Simulation summary

H-covered Si(001)-(2×1) with rebonded SB step edges, apart from the reacting sites, reaction SiH3Cl(g) → SiH2Cl* + H* (dissociative adsorption) at two neighbouring rebonded atoms at a step's foot (bare Si and bare Si), 4.73 nm² simulation cell by rev-vdW-DF2//r2SCAN+rVV10 (remark: not checked against measurements) → adsorption energy before reaction (negative if bound) -0.37 eV, reaction energy (from the separated reactants to the product) -2.55 eV
H-covered 4H-SiC(0001), reaction CH4(g) + H* → CH3* + H2(g) (exchange with a surface group; the two bonds swap partners) at a surface Si atom, 0.98 nm² simulation cell by ωB97M-V//r2SCAN+rVV10 with a CCSD(T) cluster correction (remark: not checked against measurements) → adsorption energy before reaction (negative if bound) -0.11 eV, reaction energy (from the separated reactants to the separated products) 0.14 eV, reaction energy (from the separated reactants to the adsorbed products, before desorption) 0.10 eV, desorption energy of the gaseous product 0.05 eV